First-principles data

Within LAK, AuNi₃Sn₄ (#10) is found to have a density of states N(E) averaged over approximately E_F ± 0.2 eV of 0.458 states/eV per atom.
NbWS₄ (#187) (-1% (0001) biaxial strain) was studied in LAK, where its density of states N(E) averaged over approximately E_F ± 0.2 eV equals 0.407 states/eV per atom.
Within LAK, Sb (#221) (at 1 GPa) (remark: doubtful) is found to have a density of states N(E) averaged over approximately E_F ± 0.2 eV of 0.469 states/eV per atom.
gamma-TiH (#131) (at 10 GPa) was studied in RPBE, where its density of states N(E) averaged over approximately E_F ± 0.2 eV equals 0.525 states/eV per atom and its mean magnitude of the group velocity on the Fermi surface equals 2.738 10⁵ m/s.